| formula | system | method | remark | d_min(Y–O) [Å] | longest Y–O bond length [Å] | surface–adsorbate Y–Cl bond length [Å] |
|---|---|---|---|---|---|---|
| Y2O3(111) (bixbyite, clean surface) | surface Y atom (bonded to 5 O, and to Cl of the adsorbate; 0.9 Å below the adsorbate-free surface's top heavy atom; one of 3 alike) beside reacted SiMe3Cl (split into C3H9Si (on O and Y) and Cl (on Y)), coverage 0.52 per nm² | r²SCAN+rVV10 | other products may be lower | 2.19 | 2.35 | 2.89 |